crystal & space group & system & functional & work function [eV] \\
\hline
PtNiGe (100) & Pmmn & 7.0 Å film & r²SCAN & 4.9 \\